First-principles data

## wet-etch step in which aqueous OH⁻ breaks the Ga-P bond of the GaP cluster model Ga(OH)2(H2O)-PH2, 1 further explicit water, etchant at 1 mol/L, hydrolysis
PBE0-D3(BJ)/SMD//B3LYP-D4 results
remark: this method missed its lab check; the change with temperature is unreliable; the metal has fewer neighbors than in many solids, so may react far more easily than its film; the metal may hold too few waters; with so few waters the separated reactants lie too high, so the etchant seems too reactive; ωB97M-V's barriers on metals are below measured ones
log10 of the Eyring rate per bond in s⁻¹ (80 °C, 1 mol/L of etchant): -2.4

## cubic copper (Cu) (Fm-3m, #225), interstitial boron atom paired with a substitutional chlorine atom on the copper site, 108-site supercell, 3.39 Å apart, sharing no host neighbours, B beside 6 Cu
RPBE on rescaled r²SCAN geometries results
remark: not checked against measurements; the lone B has another site of nearly the same energy
binding energy (positive if they attract): 0.129 eV

## non-crystalline Si3N4 with 4.3 surface NH2 and 4.3 surface NH per square nanometer, reaction N-H* + Mo(NtBu)2(NMe2)2 → N-Mo(NtBu)(NHtBu)(NMe2)2* (Mo(NtBu)2(NMe2)2 = bis(tert-butylimido)bis(dimethylamido)molybdenum), 2.33 nm² cell, gas at 10 Pa
transition-state theory on optB88-vdW//r²SCAN+rVV10 results
remark: r2SCAN+rVV10 missed its lab check on sticking probabilities; a lower path may exist; its edge-sharing tetrahedra may be unusually reactive; one patch of a glass that a learned potential made; the slab has a lower form; with estimated vibrations
log10 of the rate constant of the reaction from the adsorbed state in s⁻¹ (250 °C): -3.5

## amorphous InGaZnO_x (In/Ga/Zn molar ratio 3/2/1), O atom (bonded to 2 In and 1 Zn at 1.89 to 2.11 Å), defect-free, quenched sample 2
HSE06 on r²SCAN geometries results
remark: such values missed their lab check; a learned potential made the glass
quadrupole coupling C_Q of ¹⁷O: 6.55 MHz

## amorphous Si2N2O with 1.7 NH2, 3.4 OH and 3.4 NH per nm², surface Si atom (bonded to O and 3 N; 2.1 Å below the surface's top heavy atom)
PBEsol ΔSCF on r²SCAN+rVV10 geometries results
remark: its lab check passed, but had no case like this; one small patch, and a learned potential made the glass; the surface is metastable, as it has a lower form
core-level Si 2p3/2 binding energy (from the vacuum level, calibrated to one measured line): 106.94 eV
core-level Si 2p3/2 binding-energy shift (relative to the substrate's own line): 0.48 eV

## hydroxyl-covered α-Al2O3(0001) surface bearing 15.3 bridging OH groups nm⁻², reaction O-H* + SiH3(NSi2H6) → O-SiH3* + disilazane (first ligand exchange), 1.37 nm² cell
transition-state theory on ωB97M-V//r²SCAN+rVV10 results
remark: r2SCAN+rVV10 missed its lab check on barriers
log10 of the rate constant of crossing the barrier in s⁻¹ (from the adsorbed state, 100 °C): -0.4
log10 of the rate constant of crossing the barrier in s⁻¹ (from the adsorbed state, 200 °C): 2.2
log10 of the rate constant of crossing the barrier in s⁻¹ (from the adsorbed state, 300 °C): 3.8
log10 of the rate constant of crossing the barrier in s⁻¹ (from the adsorbed state, 400 °C): 5.0

## monoclinic hafnia, Mo_Hf, charge 0, spin 1, about C1 symmetry, nucleus: Hf with 7 O at 2.04 to 2.24 Å, 3.41 Å from the atom with the most spin
r²SCAN on HSE06 geometries results
remark: hardly checked against measurements for such a metal; the isotropic part lacks core polarization
isotropic ¹⁷⁷Hf hyperfine coupling a: 5.29 MHz
axial ¹⁷⁷Hf hyperfine coupling b (A∥ = a + 2b): 0.24 MHz

## L12 TiPd3 (Pm-3m), r2SCAN structure
PBEsol results
ballistic conductance per area (across the (001) plane): 0.225 ×10¹⁵ S/m²
ballistic conductance per area (across the (110) plane): 0.230 ×10¹⁵ S/m²
ballistic conductance per area (across the (111) plane): 0.230 ×10¹⁵ S/m²

## Si-C cleavage by OH⁻(aq) in Si(OH)F2-CH2SiH3 (cluster model for SiC or SiCO), 3 further explicit waters, etchant at 1 mol/L, associative path
PBE0-D3(BJ)/SMD//B3LYP-D4 results
remark: this method missed its lab check; the change with temperature is unreliable
log10 of the Eyring rate per bond in s⁻¹ (80 °C, 1 mol/L of etchant): -4.9

## AbA-BcB-AbA-BaB-AcA-stacked 5-layer WSe2, sites lettered from the bottom, anions in capitals
HSE06-D3(BJ) on r²SCAN+rVV10 geometries results
remark: not checked against measurements
electrostatic potential step (vacuum above minus below): -44.4 mV
out-of-plane 2D polarization (positive upward): -0.393 pC/m

## gaseous TeOBr2⁻, doublet, anion of: dibromooxotellurium
ωB97X-D3(BJ) results
harmonic wavenumber (mode 1 of 6 in ascending order): 57 cm-1
harmonic wavenumber (mode 2 of 6 in ascending order): 64 cm-1
harmonic wavenumber (mode 3 of 6 in ascending order): 158 cm-1
harmonic wavenumber (mode 4 of 6 in ascending order): 159 cm-1
harmonic wavenumber (mode 5 of 6 in ascending order): 232 cm-1
harmonic wavenumber (mode 6 of 6 in ascending order): 855 cm-1

## antipolar orthorhombic HfO2 (space group Pbca) with substitutional tin at 3.12% of cation sites and charge-uncompensated vacancies at 3.12% of O sites, stress-free, one quasi-random Hf31SnO62 cell
PBEsol results
remark: not checked against measurements
shortest edge of the pseudocubic cell: 4.985 Å
middle edge of the pseudocubic cell: 5.054 Å
longest edge of the pseudocubic cell: 5.220 Å

## MoOF* dissociation to MoF* + O* on C/Mo(110) with 8.9 C atoms/nm², 1.12 nm² cell
harmonic transition-state theory on r²SCAN+rVV10//rev-vdW-DF2 results
remark: the same calculation in rev-vdW-DF2 missed its lab check on clean surfaces' barriers; the surface itself rearranges; the layer rearranges into a higher form than its reference, and a lower one may exist; the layer has a lower arrangement that the search missed; may include a further rebuilding of the surface
log10 of the backward rate constant in s⁻¹ (300 °C, per site at unit coverages): 1.1

## amorphous InGaZnO_x (In/Ga/Zn molar ratio 10/1/1), In atom (bonded to 5 O; 3.63 Å from the defect) at an O vacancy holding one H (charge +1; as H on metal; the missing O was bonded to 3 In; nearest metals In at 2.1 Å, In at 2.2 Å, In at 2.3 Å, In at 3.5 Å and In at 3.8 Å)
r2SCAN results
remark: not checked against measurements; a learned potential made the glass; without the cell's charged background, about 0.2 eV higher per unit of positive charge; with the core hole its sign may differ
initial-state In 1s binding-energy shift (relative to its element's mean in the defect-free film): -0.07 eV
initial-state In 1s binding-energy shift (relative to the same atom without the defect): 0.07 eV

## InN(10-10) surface without adsorbates, reaction Ga (adatom) + In (top layer) → Ga (top layer) + In (adatom) (an adatom's exchange into the top layer), 1.61 nm² cell
r²SCAN+rVV10 results
remark: not checked against measurements
activation barrier: 1.03 eV
reverse barrier: 2.05 eV

## Pca2₁ ZrO2 with 6.25% Ce on the cation sites, (001) film at -3% biaxial strain, one quasi-random Zr30Ce2O64 cell, lowest unconstrained path found for polarization reversal in 32 formula units
r2SCAN results
remark: not checked against measurements; the path passes a structure below both polar states
switching barrier: 31.4 meV per formula unit

## F-covered bixbyite Y2O3(111) with 3.1 F atoms per nm², reaction YCl3* → Y vacancy + YCl3(g) at a top Y atom (originally bonded to 3 O and 3 F), 1.94 nm² cell
ωB97M-V//r²SCAN+rVV10 results
remark: not checked against measurements; a state may be metastable
desorption energy of the etch product: 9.02 eV

## rutile-type TiO2 with 1 Er and 1 Ta substituted on the Ti sublattice per 8-formula-unit cell, lowest arrangement found, stress-free, space group Cm
DD-PBE0 on r²SCAN+rVV10 geometries results
remark: not checked against measurements; 4f levels left out
calculated band gap: 3.40 eV

## substitutional O at the Ti site 5.1 Å below the Si/Ti-terminated Ti5Si3(0001) surface, O relaxes off the site
BEEF-vdW on rescaled rev-vdW-DF2 geometries results
remark: the same calculation in rev-vdW-DF2 missed its lab check on pure metals; metastable, as the impurity lies lower away from the site
substitution energy (O taken from gaseous H2O minus H2, Ti returned to solid Ti): 0.45 eV

## Si(110) with one H on every top Si atom after H→Cl exchange of 2.4 per nm², reaction H(surface) + HCl(g) → Cl(surface) + H2(g), 1.25 nm² cell
r²SCAN+rVV10 results
remark: this method missed its lab check on metals
mean reaction energy (from zero up to this coverage): -0.83 eV
mean reaction energy (from 0.8 per nm² up to this coverage): -0.83 eV

## substitutional defect (CN)_S in an unsupported 2H-MoS2 monolayer
HSE06 results
remark: such values missed their lab check
transition level above valence band (+1/0): 0.89 eV
transition level below conduction band (+1/0): 1.33 eV
transition level relative to the vacuum level (+1/0): -5.49 eV
transition level above valence band (0/-1): 1.82 eV
transition level below conduction band (0/-1): 0.40 eV
transition level relative to the vacuum level (0/-1): -4.55 eV

## cubic magnesia (MgO) (Fm-3m, #225), (211) cleavage, cut between atomic planes 0.86 Å apart, with Mg and O outermost on both sides
r²SCAN+rVV10 on r²SCAN geometries results
remark: not checked against measurements
relaxed work of separation (both faces together, in the 1×1 cell): 6.67 J/m²
rigid work of separation (both faces together, unrelaxed): 9.11 J/m²
peak traction (in rigid separation, estimated at r2SCAN's peak opening): 50.2 GPa

## 4H-SiC (P63mc), Ir on Si's site, 4H polytype, hexagonal (h) Si site, charge +1, no free-carrier scattering, 1e20 defects/cm³
r²SCAN + T-matrix and Boltzmann transport results
remark: this method missed its lab check on dopants that give free carriers; the defect's scattering is probably a little low
mean phonon-defect scattering rate from the force-constant change alone (2 THz): 0.049 ns⁻¹
mean phonon-defect scattering rate from the force-constant change alone (3 THz): 0.27 ns⁻¹
mean phonon-defect scattering rate from the force-constant change alone (4 THz): 0.97 ns⁻¹
mean phonon-defect scattering rate from the force-constant change alone (6 THz): 10 ns⁻¹
mean phonon-defect scattering rate from the force-constant change alone (8 THz): 110 ns⁻¹
mean phonon-defect scattering rate from the force-constant change alone (12 THz): 54 ns⁻¹

## bare Ti(0001), surface Ti atom (bonded to 9 Ti; level with the surface's top heavy atom; one of 16 alike)
r²SCAN+rVV10 results
shortest bond length Ti-Ti: 2.77 Å
longest bond length Ti-Ti: 2.93 Å

## the reaction SiH2Cl* → SiH2* + Cl* on Si-terminated CoSi2(111)
RPBE//rev-vdW-DF2 results
remark: not checked against measurements
reaction energy (each species adsorbed separately): 0.12 eV

## one Au atom on free-standing monolayer 1H-WS2 with a vacancy of one W and three of its S neighbours (cut from the upper face)
RPBE on r²SCAN+rVV10 geometries results
remark: the same calculation in r2SCAN+rVV10 missed its lab check
binding energy (at its deepest site, against the free atom, positive if bound): 2.14 eV
energy relative to the free atom (at the transition state for passing through): -1.55 eV
energy relative to an adatom on the pristine sheet (at its deepest site): -1.89 eV
energy relative to an adatom on the pristine sheet (at the transition state for passing through): -1.29 eV

## [WO(OH)2(H2O)3]2+ = [WO2(OH)(H2O)3]+ + H+ (aqueous)
DLPNO-CCSD(T)/CBS//B3LYP-D4 plus ωB97M-V/SMD solvation with no outer waters and a literature proton hydration energy results
remark: the same calculation in ωB97M-V/SMD missed its lab check; the method's mean absolute error on like measurements is 4.4 log units
pKa at 25 °C: -15.7

## intermediate in the aqueous cleavage of the Si-O bond of Si(CH3)-O at a corner of the cage Si4O6, whose other corners bear H (a cluster model of a low-k organosilicate) by H3PO4, 3 further explicit waters, etchant at 1 mol/L, associative path; at this point: adduct
ωB97M-V/SMD//B3LYP-D4 results
Si-O Wiberg bond order (bond to the leaving group): 0.64
intrinsic atomic orbital charge on the central Si: 1.75 e
intrinsic atomic orbital charge on the leaving O: -0.99 e

## bare W(110), reaction HfCl4 → HfCl3* + Cl* at a full inhibitor layer of ethanol (bound by EtOH → C2H5O* + ½ H2; 6.7 per nm²), 1.48 nm² cell, gas at 10 Pa
transition-state theory on rev-vdW-DF2//r²SCAN+rVV10 results
remark: not checked against measurements; a product has no bond to the surface, and might desorb; from a constrained structure, not a true saddle; includes a rearrangement of the surface; the inhibitors move aside, over an unknown barrier; the top may be a constrained point on the way into the layer; with estimated vibrations
log10 of the reverse rate constant in s⁻¹ (250 °C): -6.7

## β-gallium(III) oxide (C2/m, #12), Sn_Ga, octahedral Ga site, charge +1, no free-carrier scattering, 1e20 defects/cm³
r²SCAN + T-matrix and Boltzmann transport results
remark: this method missed its lab check on dopants that give free carriers; the defect's scattering is probably a little low
mean phonon-defect scattering rate from the force-constant change alone (1.5 THz): 0.25 ns⁻¹
mean phonon-defect scattering rate from the force-constant change alone (2 THz): 1.2 ns⁻¹
mean phonon-defect scattering rate from the force-constant change alone (3 THz): 4.2 ns⁻¹
mean phonon-defect scattering rate from the force-constant change alone (4 THz): 19 ns⁻¹
mean phonon-defect scattering rate from the force-constant change alone (6 THz): 23 ns⁻¹

## [Ba(H2O)9]²⁺(aq) + F⁻(aq) ⇌ [BaF(H2O)7]⁺(aq) + 2 H2O
PBE0-D3(BJ)/SMD//B3LYP-D4 with no outer waters results
remark: the same calculation in ωB97M-V/SMD missed its lab check; the method's mean absolute error on like measurements is 8.8 log units
log10 of the binding constant at 25 °C: 12.0

## pair of neutral S atoms in vacuum, lowest electronic state found, head-on collision, by centre-of-mass energy
scalar-relativistic MP2 results
remark: not checked against measurements
distance of closest approach (at 1000 eV): 0.4286 Å
distance of closest approach (at 3000 eV): 0.2636 Å